Computed values

Formula, Symmetry, System, Theory, Result
Hf3ZrSe3Te5, P3m1, -, HSEsol, density of states within about 0.4 eV of the Fermi level 0.112 states/eV per atom
Nb2MoZn, P4/mmm, -, TASK, density of states within about 0.2 eV of the Fermi level 0.426 states/eV per atom; mean Fermi velocity 4.664 10⁵ m/s
CdHgZnTe3, P3m1, "In-on-Zn substitution (site 2 of 2), site fraction 1/8", r2SCAN, theoretical widest gap near the Fermi level 0.300 eV; theoretical gap between filled and empty levels 0.000 eV
Sc2GaSn3, I4_1/amd, "(001) facet, slab thickness = 15.1 Å", r²SCAN+D3(BJ), surface energy 1.12 J/m2